RbIrPbH$_6$ (space group P3m1, No. 156) / HSE06 / calculated band gap 2.84 eV
BaZr4(PO4)6 (space group R-3) / HSE06 / calculated band gap 6.43 eV
CsRb$_2$IrH$_6$ (space group Fm-3m, No. 225) / HSE06 / calculated band gap 4.61 eV
Cs$_3$AgHg$_2$Cl$_8$ (space group P-3m1, No. 164) / HSE06 / calculated band gap 2.74 eV
CuGaRhSe4 (space group P4122) / HSE06 / calculated band gap 0.00 eV
Ca2MgRhO6 (space group P21/c) / HSE06 / calculated band gap 1.35 eV
Cs$_2$NaMoCl$_6$ double perovskite (space group Fm-3m, No. 225) / HSE06 / calculated band gap 3.61 eV
MgZnNiMnTi4O12 (space group P1) / HSE06 / calculated band gap 3.41 eV
CuVP2S6 (space group P1) / HSE06 / calculated band gap 1.91 eV
MgFeO(BO3) (space group Pnma) / r²SCAN+U / calculated band gap 2.40 eV
Ba$_5$P$_9$ (space group Fdd2, No. 43) / HSE06 / calculated band gap 0.00 eV
Fr$_3$Sb$_2$Br$_9$ (space group P-3m1, No. 164) / HSE06 / calculated band gap 2.42 eV
Ca$_3$InAs$_3$ (space group Pnma, No. 62) / HSE06 / calculated band gap 1.36 eV
Ra$_2$NdPtO$_6$ (space group Fm-3m, No. 225) / HSE06 (remark: 4f levels left out) / calculated band gap 0.00 eV
BaSrZn$_2$O$_2$Te$_2$ (space group P3m1, No. 156) / HSE06 / calculated band gap 2.96 eV
Fr$_2$GaAlSe$_4$ (space group C2, No. 5) / HSE06 / calculated band gap 3.43 eV